{"formula": "Co1 Ni1 Sn2", "sg": "P4/mmm, #123", "xc": "GGA-PBEsol", "ρ × λ (directional average) [10⁻¹⁶ Ω m²]": 10.96, "resistivity–mean free path product in the basal plane [10⁻¹⁶ Ω m²]": 10.10, "c-axis resistivity–mean free path product [10⁻¹⁶ Ω m²]": 13.21, "Poisson's ratio (Voigt–Reuss–Hill average)": 0.423, "polycrystalline longitudinal elastic wave velocity v_l [km/s]": 4.147, "polycrystalline transverse sound velocity [km/s]": 1.511}
{"formula": "Al1 Ir2 W1", "sg": "P4/mmm, #123", "xc": "r²SCAN", "ρ × λ (directional average) [10⁻¹⁶ Ω m²]": 13.78, "resistivity–mean free path product in the basal plane [10⁻¹⁶ Ω m²]": 13.46, "c-axis resistivity–mean free path product [10⁻¹⁶ Ω m²]": 14.45, "Poisson's ratio (Voigt–Reuss–Hill average)": 0.250, "polycrystalline longitudinal elastic wave velocity v_l [km/s]": 5.559, "polycrystalline transverse sound velocity [km/s]": 3.211}
{"formula": "Ta2RuCu", "sg": "I4/mmm", "xc": "GGA-PBEsol", "ρ × λ (directional average) [10⁻¹⁶ Ω m²]": 8.075, "resistivity–mean free path product in the basal plane [10⁻¹⁶ Ω m²]": 8.108, "c-axis resistivity–mean free path product [10⁻¹⁶ Ω m²]": 8.011, "Poisson's ratio (Voigt–Reuss–Hill average)": 0.381}
{"formula": "In1 Pd2 Sb1", "sg": "P6̄m2, #187", "xc": "GGA-PBEsol", "ρ × λ (directional average) [10⁻¹⁶ Ω m²]": 10.08, "resistivity–mean free path product in the basal plane [10⁻¹⁶ Ω m²]": 8.181, "c-axis resistivity–mean free path product [10⁻¹⁶ Ω m²]": 18.78, "Poisson's ratio (Voigt–Reuss–Hill average)": 0.386}
{"formula": "Ag1 Ir2 W1", "sg": "P4/mmm, #123", "xc": "r²SCAN", "ρ × λ (directional average) [10⁻¹⁶ Ω m²]": 6.536, "resistivity–mean free path product in the basal plane [10⁻¹⁶ Ω m²]": 5.640, "c-axis resistivity–mean free path product [10⁻¹⁶ Ω m²]": 9.577, "Poisson's ratio (Voigt–Reuss–Hill average)": 0.312, "polycrystalline longitudinal elastic wave velocity v_l [km/s]": 4.466, "polycrystalline transverse sound velocity [km/s]": 2.335}
{"formula": "Ge1 Nb1 Ta1", "sg": "P3m1, #156", "xc": "r²SCAN", "ρ × λ (directional average) [10⁻¹⁶ Ω m²]": 15.51, "resistivity–mean free path product in the basal plane [10⁻¹⁶ Ω m²]": 14.51, "c-axis resistivity–mean free path product [10⁻¹⁶ Ω m²]": 17.98, "Poisson's ratio (Voigt–Reuss–Hill average)": 0.396, "polycrystalline longitudinal elastic wave velocity v_l [km/s]": 4.480, "polycrystalline transverse sound velocity [km/s]": 1.857}
{"formula": "ZrMoN", "sg": "P3m1", "xc": "GGA-PBEsol", "ρ × λ (directional average) [10⁻¹⁶ Ω m²]": 14.61, "resistivity–mean free path product in the basal plane [10⁻¹⁶ Ω m²]": 14.58, "c-axis resistivity–mean free path product [10⁻¹⁶ Ω m²]": 14.66, "Poisson's ratio (Voigt–Reuss–Hill average)": 0.283, "polycrystalline longitudinal elastic wave velocity v_l [km/s]": 6.827, "polycrystalline transverse sound velocity [km/s]": 3.758}
{"formula": "Co2 Ga1 Nb1", "sg": "P4/mmm, #123", "xc": "GGA-PBEsol", "ρ × λ (directional average) [10⁻¹⁶ Ω m²]": 8.163, "resistivity–mean free path product in the basal plane [10⁻¹⁶ Ω m²]": 7.791, "c-axis resistivity–mean free path product [10⁻¹⁶ Ω m²]": 9.027, "Poisson's ratio (Voigt–Reuss–Hill average)": 0.316, "polycrystalline longitudinal elastic wave velocity v_l [km/s]": 6.020, "polycrystalline transverse sound velocity [km/s]": 3.123}
{"formula": "Al2 Ir1 Pt1", "sg": "P4/mmm, #123", "xc": "GGA-PBEsol", "ρ × λ (directional average) [10⁻¹⁶ Ω m²]": 12.66, "resistivity–mean free path product in the basal plane [10⁻¹⁶ Ω m²]": 17.73, "c-axis resistivity–mean free path product [10⁻¹⁶ Ω m²]": 8.049, "Poisson's ratio (Voigt–Reuss–Hill average)": 0.318, "polycrystalline longitudinal elastic wave velocity v_l [km/s]": 5.113, "polycrystalline transverse sound velocity [km/s]": 2.642}
{"formula": "Mo1 N1 Ti1", "sg": "R3m, #160", "xc": "GGA-PBEsol", "ρ × λ (directional average) [10⁻¹⁶ Ω m²]": 11.31, "resistivity–mean free path product in the basal plane [10⁻¹⁶ Ω m²]": 11.37, "c-axis resistivity–mean free path product [10⁻¹⁶ Ω m²]": 11.20, "Poisson's ratio (Voigt–Reuss–Hill average)": 0.384}
{"formula": "L10 PtZn", "xc": "r²SCAN", "ρ × λ (directional average) [10⁻¹⁶ Ω m²]": 10.64, "resistivity–mean free path product in the basal plane [10⁻¹⁶ Ω m²]": 12.82, "c-axis resistivity–mean free path product [10⁻¹⁶ Ω m²]": 7.945, "Poisson's ratio (Voigt–Reuss–Hill average)": 0.338, "polycrystalline longitudinal elastic wave velocity v_l [km/s]": 4.382, "polycrystalline transverse sound velocity [km/s]": 2.170}
{"formula": "N1 W1 Zr1", "sg": "P3m1, #156", "case": "lattice parameters set to ZrWC values", "xc": "GGA-PBEsol", "ρ × λ (directional average) [10⁻¹⁶ Ω m²]": 11.59, "resistivity–mean free path product in the basal plane [10⁻¹⁶ Ω m²]": 12.09, "c-axis resistivity–mean free path product [10⁻¹⁶ Ω m²]": 10.70, "Poisson's ratio (Voigt–Reuss–Hill average)": 0.282, "polycrystalline longitudinal elastic wave velocity v_l [km/s]": 5.570, "polycrystalline transverse sound velocity [km/s]": 3.068}
{"formula": "Al1 Ni1 Rh1 Ti1", "sg": "P4mm, #99", "xc": "GGA-PBEsol", "ρ × λ (directional average) [10⁻¹⁶ Ω m²]": 9.648, "resistivity–mean free path product in the basal plane [10⁻¹⁶ Ω m²]": 12.27, "c-axis resistivity–mean free path product [10⁻¹⁶ Ω m²]": 6.757, "Poisson's ratio (Voigt–Reuss–Hill average)": 0.349, "polycrystalline longitudinal elastic wave velocity v_l [km/s]": 6.053, "polycrystalline transverse sound velocity [km/s]": 2.914}
{"formula": "B2 Ta1 Zr1", "sg": "P4/mmm, #123", "xc": "GGA-PBEsol", "ρ × λ (directional average) [10⁻¹⁶ Ω m²]": 9.790, "resistivity–mean free path product in the basal plane [10⁻¹⁶ Ω m²]": 9.864, "c-axis resistivity–mean free path product [10⁻¹⁶ Ω m²]": 9.646, "Poisson's ratio (Voigt–Reuss–Hill average)": 0.245, "polycrystalline longitudinal elastic wave velocity v_l [km/s]": 6.442, "polycrystalline transverse sound velocity [km/s]": 3.743}
{"formula": "C1 Hf1 W1", "sg": "P3m1, #156", "xc": "GGA-PBEsol", "ρ × λ (directional average) [10⁻¹⁶ Ω m²]": 49.99, "resistivity–mean free path product in the basal plane [10⁻¹⁶ Ω m²]": 52.70, "c-axis resistivity–mean free path product [10⁻¹⁶ Ω m²]": 45.32, "Poisson's ratio (Voigt–Reuss–Hill average)": 0.300, "polycrystalline longitudinal elastic wave velocity v_l [km/s]": 5.164, "polycrystalline transverse sound velocity [km/s]": 2.761}
{"formula": "N1 Ru1 Zr1", "sg": "P4/nmm, #129", "case": "lattice parameters set to ZrWN values", "xc": "GGA-PBEsol", "ρ × λ (directional average) [10⁻¹⁶ Ω m²]": 9.523, "resistivity–mean free path product in the basal plane [10⁻¹⁶ Ω m²]": 6.773, "c-axis resistivity–mean free path product [10⁻¹⁶ Ω m²]": 50.68}